Computed values

Task: estimate the HSE06 (partly with r2SCAN force constants) + T-matrix result for zinc at a substitutional site in cubic diamond (C) (defect charge +1, spin magnetic moment 3 μB) (remark: not checked against measurements; leaves out scattering by the defect's spin or reorientation; from a small supercell, whose images affect the defect strongly).
Answer: ν_res, lowest resonant scattering frequency of phonons, sharp or broad, from phase shifts 6.8 THz

Q: What does DFT (LDA) give for ZnO:Li,Ga (25 and 25 cat%, respectively), layered hexagonal structure with the layers fixed flat (fully relaxed, single Zn₂₄Li₁₂Ga₁₂O₄₈ SQS) (remark: not checked against measurements)?
A: The a is 3.361 angstrom and the unit-cell edge c is 4.280 angstrom.

Q: What does B2GP-PLYP-D3(BJ)//ωB97X-D3(BJ) give for the gas-phase dissociative electron attachment e⁻ + Mg(EtCp)(NH2) → Mg(EtCp) + NH2⁻ (remark: not checked against measurements)?
A: The Eth (thermochemical, 0 K) is 2.90 eV.

Task: estimate the LAK on r2SCAN geometries result for an H atom (neighbours Zn at 1.78 Å (which has 3 O), Zn at 1.80 Å (3 O), Zn at 2.01 Å (4 O); nearest O at 2.47 and 2.65 Å) at an O vacancy holding one H (charge -1; as H on metal; the missing O was bonded to 1 Ga and 3 Zn; nearest metals Zn at 1.6 Å, Zn at 1.8 Å, Ga at 1.9 Å, Zn at 2.0 Å and In at 3.4 Å) in amorphous InGaZnO4 (remark: such values missed their lab check, which had only other elements; a learned potential made the glass; metals trap two of the electrons, and in HSE06 such forms are almost never as stable as charge +1; the sign means little, as η is near 1).
Answer: ²H quadrupole coupling constant C_Q -0.033 MHz and EFG asymmetry parameter η 0.98

Q: What does rev-vdW-DF2 give for Ir in place of one Cu atom 1.2 Å below the Cu(110) surface (remark: this method missed its lab check on pure metals)?
A: The substitution energy E_sub (Ir on the Cu site, elemental solid reference states) is 0.33 eV and the segregation energy ΔE_seg referenced to a like site 3.7 Å beneath the surface (negative values favour this site) is 0.10 eV.

Q: What does HSE06 at r2SCAN's lattice give for O on As's site next to interstitial H in zinc-blende AlAs [F-43m] (charge +2, Cs symmetry, local vibrational mode: the highest of 7, mainly a stretch of O-H)?
A: The harmonic mode frequency ω (64-site supercell, Brillouin zone sampled at one point) is 3592 cm-1.

Q: What does ωB97M-V/SMD//B3LYP-D4 give for the second transition state in the aqueous cleavage of the Sn-O bond of Sn(OH)3-OSn(OH)3 (a cluster model of SnO2) by oxalic acid (3 further explicit waters, etchant at 1 mol/L, a path on which the metal first binds the new group; at this point: Sn-O forms)?
A: The Sn-O Wiberg bond order (bond to the leaving group) is 0.44, the net atomic charge of the tin centre from intrinsic atomic orbitals is 1.97 e, the IAO-derived partial atomic charge on the O being displaced is -0.83 e and the Wiberg index for the partially formed Sn-O bond is 0.06.

Task: estimate the DD-r2SCAN result for Pt on Zr's site in monoclinic ZrO2 [P21/c] (net spin 1 μB at charge +1 and 0 μB at charge 0).
Answer: (+/0) thermodynamic transition level above the valence band edge 1.23 eV and (+/0) thermodynamic transition level below the conduction band edge 4.78 eV

Task: estimate the B3LYP-D4/C-PCM result for the intermediate in the aqueous oxidation of the Si-Si bond of Si(OH)3-Si(OH)3 (a cluster model of silicon) by peracetic acid (3 further explicit waters, etchant at 1 mol/L, multistep oxidation; at this point: adduct).
Answer: Si–Si_LG distance (LG: leaving group) 2.369 angstrom

Task: estimate the ωB97X-D3(BJ) result for an intermediate of the gas-phase silylation Rh(MeCp)(chd) + SiH4 → Rh(SiH3)(chd) + MeCpH (singlet, whose only reacting bonds are the old Rh-C and the new Rh-Si, off the path; MeCpH: 1-methylcyclopentadiene, chd: 1,3-cyclohexadiene).
Answer: hydrogen–carbon distance for the bond that the reaction forms 2.83 angstrom and Mayer bond order for the hydrogen–carbon bond established in the course of the reaction 0.06

Q: What does DFT (r2SCAN) give for Cr on Ti's site in anatase TiO2 [I41/amd] (net spin 2 μB at charge +2 and 1 μB at charge +1) (remark: the same atoms are lower as another defect; the spin is unsure; the host itself traps this carrier about as well; this method missed its lab check)?
A: The (2+/+) thermodynamic transition level above the valence band edge is 0.04 eV and the (2+/+) thermodynamic transition level below the conduction band edge is 2.49 eV.

Task: estimate the harmonic transition-state theory on r2SCAN+rVV10//rev-vdW-DF2 result for HCOOH* dissociation to COOH* + H* on F/Ru(0001) with 11.8 F atoms/nm² (1.02 nm² surface supercell) (remark: the same calculation in rev-vdW-DF2 missed its lab check on clean surfaces' barriers).
Answer: log10(k1/s⁻¹), forward step, T = 200 °C -2.2, log10(k1/s⁻¹), forward step, T = 300 °C 0.2, log10(k1/s⁻¹), forward step, T = 400 °C 2.0 and log₁₀(k_−1/s⁻¹), reverse step, per site with θ = 1 for each reacting adsorbate, T = 300 °C 10.4

Q: What does transition-state theory on RPBE with PBEsol's prefactor give for a single Sn adatom at a close-packed step on the V(110) surface (remark: the same calculation in r2SCAN+rVV10 missed its lab check on barriers)?
A: The k_hop,down per path (T = 25 °C) is 0.00094 s⁻¹, the k_hop,down per path (T = 100 °C) is 1.2 s⁻¹, the k_hop,down per path (T = 250 °C) is 3900 s⁻¹ and the k_hop,down per path (T = 400 °C) is 360000 s⁻¹.

Q: What does ωB97M-V/C-PCM//B3LYP-D4 give for the aqueous cleavage of the Ge-O bond of Ge(OH)3-OGe(OH)3 (a cluster model of GeO2) by OH⁻ (no further explicit waters, etchant at 1 mol/L, associative path) (remark: this method missed its lab check; with so few waters the barrier may be far off)?
A: The effective activation Gibbs energy at 25 °C (maximum rise above the lowest preceding minimum, reactants included) is 31.9 kJ mol⁻¹ and the per-bond log10 TST rate (rate in s⁻¹) for 1 M etchant at T = 25 °C is 7.2.

Task: estimate the r2SCAN molecular dynamics result for one impact of a neutral 35 eV Ar atom on monolayer WSe₂ (impact along the surface normal, target point offset 0.1 Å from the center of the largest top-layer opening, initial lateral distances 1.81 and 1.94 Å to top Se atoms, substrate temperature 0 K, depths referenced to the highest host atom, positive inward) (remark: one trajectory, not a mean).
Answer: potential energy gain after 1 fs -0.02 eV, potential energy gain after 6 fs 0.11 eV, potential energy gain after 11 fs 0.93 eV, potential energy gain after 16.2 fs 4.02 eV, potential energy gain after 21.7 fs 11.03 eV and potential energy gain after 22.9 fs 12.72 eV

Q: What does HISS give for oxygen interstitial close to the amorphous Al₂O₃/amorphous In₃GaZn₂O₈ interface (6.2 Å deep in amorphous In₃GaZn₂O₈ measured from interface 2, +2 state with 1 In and 2 O neighbours, -2 state with 2 In and 1 Zn neighbours) (remark: one site in one model; a metastable level in HSE06; the same calculation in HSE06 missed its lab check)?
A: The trap energy ET − EV for the +1/0 transition, with respect to the a-In₃GaZn₂O₈ valence band is 1.54 eV.

Task: estimate the harmonic transition-state theory on rev-vdW-DF2 result for the reaction Co(acac)2* → Co(acac)* + acac* on Co/Si-terminated CoSi(100) precovered with 10.2 H per nm² (1.56 nm² cell, acac: acetylacetonate) (remark: this method missed its lab check on clean surfaces' barriers; DFT didn't follow the whole path; may be too fast, as any rise to the separated fragments isn't counted).
Answer: log10(k1/s⁻¹), forward step, T = 200 °C -1.7, log10(k1/s⁻¹), forward step, T = 300 °C 1.2, log10(k1/s⁻¹), forward step, T = 400 °C 3.2 and log10 of the reactive sticking coefficient at 300 °C, neglecting site blocking by the layer -5.0

Q: What does DFT (r2SCAN) give for an O atom (bonded to 1 In and 2 Ga; 2.45 Å from the defect) at an O vacancy (charge 0; the missing O was bonded to 1 In and 2 Ga; nearest metals Ga at 1.6 Å, In at 1.9 Å, Ga at 2.4 Å, Zn at 2.8 Å and In at 3.6 Å) in amorphous In-Ga-Zn oxide (In:Ga:Zn = 1:2:1) (remark: such values missed their lab check; a learned potential made the glass)?
A: The ¹⁷O QCC (C_Q) is 6.46 MHz and the EFG asymmetry parameter η is 0.49.

Q: What does DD-RSH-CAM give for fluorine at the selenium position in antimonselite (Sb₂Se₃) (substitutional on Wyckoff letter c (multiplicity 4), antimony coordination number 3, mean neighbour distance 2.87 Å) (remark: a further charge may be stable; this method missed its lab check)?
A: The upper limit of the stable charge-state range is 1 e and the lower end of the stable charge-state range is -1 e.

Q: What does DFT (r2SCAN) give for a Ga atom (bonded to 4 O; 3.25 Å from the defect) at interstitial H (charge -1; as H on metal; nearest metals Ga at 1.5 Å, Ga at 2.2 Å, Ga at 2.6 Å, Ga at 3.2 Å and Ga at 3.3 Å) in amorphous In-Ga-O with In:Ga = 1:5 (remark: such values missed their lab check; a learned potential made the glass; usually not the lowest form at this charge)?
A: The ⁷¹Ga quadrupolar coupling constant C_Q is 21.8 MHz and the EFG asymmetry parameter η is 0.63.

Q: What does DFT-PBEsol give for a kink in the A step (close-packed, with a square microfacet) on the (111) surface of Ir [Fm-3m] (unreconstructed, from the vicinal (659) surface with kinks 9.5 Å apart and terraces 8.9 Å wide, for the Ir atom with 6 neighbours within 3.25 Å)?
A: The displacement u⊥ from the bulk lattice site (normal to the vicinal plane, positive outwards) is -0.17 angstrom, the mean signed deviation of bond lengths from their bulk values is -3.4 % and the mean energy of the filled d states (EF set to zero) is -2.76 eV.

Q: What does PBEsol ΔSCF on r2SCAN+rVV10 geometries give for a C atom (in CO; bonded to O, and to N and Si of the surface) of reacted Mo(CO)6 (split into C5MoO5 (on N and Si) and CO (on N and Si)) on bare (0001) face of beta-Si₃N₄ (θ = 0.67 nm⁻²) (remark: not checked against measurements; the surface is metastable, as it has a lower form; other products may be lower; less sure, as electrons probably drifted into a level that the hole pulls down)?
A: The C 1s CLS relative to the C bonded to O and Mo in gas-phase molybdenum hexacarbonyl is -0.73 eV.

Q: What does PBE0-D3(BJ) on r2SCAN+rVV10 geometries give for the reaction P-O + CH3OH → P-OCH3 + H-O of one molecule with one P-O bond in phosphosilicate glass (PSG) with P:Si = 1:8 (Si₃₂P₄O₇₄ model) (one typical bond, r = 1.58 Å, θ(P–O–P) = 132°, nearest neighbors of attacked P: 4 O, of leaving O: 2 P) (remark: not checked against measurements; the glass is a bond-switching model)?
A: The reactant complex energy with respect to the isolated molecule and the empty glass is -0.22 eV.

Task: estimate the DFT (r2SCAN) result for an O atom (bonded to 1 In and 3 Zn; 2.67 Å from the defect) (the lower in shift of 2 such) at an O vacancy with one H 4.2 Å away (charge -1; as H on metal; the missing O was bonded to 4 Zn; the metals nearest to the vacant site are Zn at 1.5 Å, Zn at 1.7 Å, In at 2.1 Å, Zn at 2.7 Å and Zn at 3.3 Å) in amorphous In-Ga-Zn oxide (In:Ga:Zn = 1:1:4) (remark: not checked against measurements; a learned potential made the glass; it may ionize in a larger cell; metals trap two of the electrons, and in HSE06 such forms are almost never as stable as charge +1; without the cell's charged background, about 0.2 eV higher per unit of positive charge; with the core hole its sign may differ).
Answer: O 1s binding energy shift without final-state effects, relative to the O average in the defect-free film -0.51 eV and initial-state O 1s core-level shift (CLS) from the same atom's binding energy in the pristine structure -0.35 eV

Q: What does PBEsol on HSE06 geometries give for the hafnium-sulfur pair (Hf_Al–S_N) in wurtzite AlN (charge 0, spin 1, about C3v symmetry, nucleus: N with 4 Al at 1.93 to 1.96 Å and 1 Hf at 2.45 Å, 2.45 Å from the atom with the most spin)?
A: The isotropic part of the nitrogen-14 hyperfine tensor is -1.15 MHz, the axial part b of the ¹⁴N hyperfine interaction (A∥ = a_iso + 2b) is -0.49 MHz, the quadrupolar coupling constant CQ for nitrogen-14 is 0.50 MHz and the N↑ − N↓ in the atom's Voronoi cell is 0.061 electrons.

Q: What does DD-r2SCAN give for the aluminum-niobium pair (Al_Sn–Nb_Sn) in rutile SnO₂ (charge-state-specific ground-state geometry) (remark: not checked against measurements)?
A: The (+/0) thermodynamic transition level above the valence band edge is 1.00 eV, the pressure coefficient of ε(+1/0) − EV is -7 meV/GPa and the ∂(E_CBM − ε(+1/0))/∂P is 61 meV/GPa.

Q: What does r2SCAN+rVV10//rev-vdW-DF2 give for the reaction CpH* → (Cp)* + H* on Al/Cu-terminated η2-CuAl(001) (axes b < c < a) (remark: not checked against measurements)?
A: The ΔE_rxn (species adsorbed separately) is 0.29 eV.

Q: What does LAK on r2SCAN geometries give for an O atom (bonded to 3 In and 1 Zn; 3.56 Å from the defect) at an O vacancy with one H 2.7 Å away (charge -1; as H on metal; the missing O was bonded to 1 In, 1 Ga and 1 Zn; the metals nearest to the vacant site are Zn at 1.8 Å, In at 1.8 Å, In at 2.8 Å, In at 2.9 Å and Ga at 3.1 Å) in amorphous In-Ga-Zn-O (In:Ga:Zn = 4:2:3) (remark: such values missed their lab check; a learned potential made the glass; metals trap two of the electrons, and in HSE06 such forms are almost never as stable as charge +1)?
A: The ¹⁷O QCC (C_Q) is -2.81 MHz.

Task: estimate the DFT (r2SCAN) result for a Ga atom (bonded to 5 O; 3.10 Å from the defect) at an O vacancy holding two H (charge +2; as one H on metal and a hydroxyl; the missing O was bonded to 1 In and 2 Ga; nearest metals Ga at 1.9 Å, In at 1.9 Å, Ga at 3.1 Å, Ga at 3.2 Å and Ga at 3.6 Å) in amorphous In-Ga-Zn-O (In:Ga:Zn = 2:3:1) (remark: not checked against measurements; a learned potential made the glass; includes a lasting rearrangement of the glass; without the cell's charged background, about 0.2 eV higher per unit of positive charge; with the core hole its sign may differ).
Answer: Ga 1s binding energy shift without final-state effects, relative to the Ga average in the defect-free film 0.38 eV and initial-state Ga 1s core-level shift (CLS) from the same atom's binding energy in the pristine structure 0.05 eV

Task: estimate the r2SCAN+rVV10 result for a bilayer of WSiGeN4 (N-Si-N-W-N-Ge-N from the bottom) on WSiGeN4 (N-Ge-N-W-N-Si-N from the bottom) with its upper layer shifted 1/6 of the cell's long diagonal from AbBcBbA AcCbCcA stacking (sites lettered from the bottom, anions in capitals, AbBcBbA BaAcAaB is at 1/3) (remark: not checked against measurements).
Answer: E_rel (reference: AbBcBbA BaAcAaB stacking) 62.05 meV per unit cell and interlayer distance between facing atomic planes 3.218 angstrom

Task: estimate the r2SCAN+rVV10 result for B/Y co-doped rocksalt AlN with 8.33% B and 8.33% Y on the cation sites (fully relaxed, single Al₄₀B₄Y₄N₄₈ SQS).
Answer: effective coordination number (ECN) of N 4.2 and average length of bonds to N 1.897 angstrom

Q: What does optB86b-vdW on r2SCAN geometries give for tin interstitial migration in TiB₂ [P6/mmm] (remark: not checked against measurements; a lower path may be missing)?
A: The migration barrier within the (001) plane is 3.47 eV, the upper limit on the migration energy for diffusion in all three dimensions is 4.50 eV and the Em for the direct interstitial mechanism, solute never residing on a host site is 4.63 eV.